Calculated properties

When a P–Be defect pair (PC–BeSi) in 4H-carborundum (4H polytype, charge 0, spin 1/2, on the hexagonal site of Si and the quasi-cubic site of C, about C1 symmetry, nucleus: Si with 4 C at 1.86 to 1.90 Å, 4.56 Å from the atom with the most spin) is calculated with r2SCAN on HSE06 geometries (remark: the isotropic part lacks core polarization), the isotropic part of the ²⁹Si hyperfine tensor is -9.54 MHz and the ²⁹Si anisotropic hyperfine parameter b (with A∥ = a + 2b) is -2.79 MHz.

We ran HSE06 on In on Si's site next to Pt on Si's site in diamond cubic Si (Fd-3m) (charge 0, spin 1/2, about Cs symmetry, nucleus: Si with 3 Si at 2.32 to 2.34 Å and 1 In at 2.54 Å, 6.22 Å from the atom with the most spin) (remark: the isotropic part lacks core polarization) and found that its isotropic part of the ²⁹Si hyperfine tensor is -21.2 MHz and its ²⁹Si anisotropic hyperfine parameter b (with A∥ = a + 2b) is -6.86 MHz.